DFT results

| crystal | symmetry | method | remark | bulk modulus [GPa] |
|---|---|---|---|---|
| HfIrGe | P-6m2 | DFT-PBEsol | - | 204 |
| ordered In0.2Ga0.2Al0.6N | R3m | DFT-PBEsol | - | 181 |
| CaZr2SO8 | Cmmm | DFT-PBEsol | - | 196 |
| FeMo3Al2 | P3m1 | MACE-MPA-0 (machine-learned potential) | not the ground state | 172 |
| LaRu2GeP | I4mm | DFT-HSE06 | - | 135 |
| LaRh2Si2N | I4/mmm | SevenNet-l3i5 (machine-learned potential) | - | 170 |
| NbPdPt | I4mm | DFT-HSE06 | - | 235 |
| BaLa2HfO6 | R3 | DFT-PBEsol | - | 106 |
| MgNi4Sb | F-43m | PET-OMat-S (machine-learned potential) | - | 127 |
| chalcopyrite magnesium silicon phosphide | - | DFT-r2SCAN | - | 80 |
| Al3B3P4As2 | P3m1 | PET-OMAD-S (machine-learned potential) | - | 99 |
| ordered Hf0.25Zr0.75Ga | Cm | DFT-PBEsol | - | 127 |
| Ca2Sn3 | Immm | MACE-MPA-0 (machine-learned potential) | - | 36 |
| In5AlAs3P3 | P3m1 | PET-MAD-S 1.6 (machine-learned potential) | - | 62 |
| Cu3AsSe4 | P-43m | DFT-PBEsol | - | 73 |
| Ba2As2O7 | Imma | DFT-PBEsol | - | 138 |